Computed values

[r²SCAN+rVV10] SnB6Se8 (P-3m1): magnetic moment = 0.00 μB per atom
[DFT (PBEsol)] NbVMnH (C2/m) (remark: the magnetic order is undecided): magnetic moment = 0.00 μB per atom
[r²SCAN+rVV10] Cs10CrO5(N3)5F (P1): magnetic moment = 0.00 μB per atom
[DFT (r2SCAN)] RbLi6Ni2N3 (R-3m): magnetic moment = 0.00 μB per atom
[r²SCAN+U] ZnFe2Mo2O10 (P3m1): magnetic moment = 0.00 μB per atom
[r²SCAN+rVV10] Si2O3NH (R3m): magnetic moment = 0.00 μB per atom
[DFT (r2SCAN)] BaBeO2 (Cmce): magnetic moment = 0.00 μB per atom
[DFT (PBEsol)] NbN (P-62m): magnetic moment = 0.00 μB per atom
[rev-vdW-DF2] SbTeCl (F-43m): magnetic moment = 0.00 μB per atom
[DFT (r2SCAN)] Ti3VO5 (Cm) (remark: the magnetic order is undecided): magnetic moment = 0.00 μB per atom
[DFT (r2SCAN)] MnCoIr2 (C2/m): magnetic moment = 0.90 μB per atom
[DFT (r2SCAN)] Ti3RuGa2Ge3 (Amm2): magnetic moment = 0.12 μB per atom
[r²SCAN+rVV10] TiSiOF6 (P2_1/c): magnetic moment = 0.00 μB per atom
[DFT (r2SCAN)] FeInTh2AsO5 (P21/m): magnetic moment = 0.00 μB per atom
[DFT (r2SCAN)] MnFe3B2 (Pmmn): magnetic moment = 1.58 μB per atom
[r²SCAN+rVV10] Ru2AgP3 (Pm) (remark: the magnetic order is undecided): magnetic moment = 0.01 μB per atom